First-principles data

r2SCAN predicts that Au2Ca8Pd (space group C2/m, monoclinic) has a real permittivity ε′ at 633 nm of -7.7 and an imaginary part of the dielectric function at 633 nm of 9.3.
r2SCAN predicts that Dy3NOS2 (space group C2/m, monoclinic) has an enthalpy of formation of -2.72 eV atom⁻¹.
r2SCAN predicts that FO2Sb (space group Pnna, orthorhombic) has an energy separation between the two highest valence bands of 0.00 eV.
r2SCAN gives AsGaO6Yb2 (space group C2/m, monoclinic) a total DOS at the Fermi energy calculated with SOC of 1.19 per eV per atom.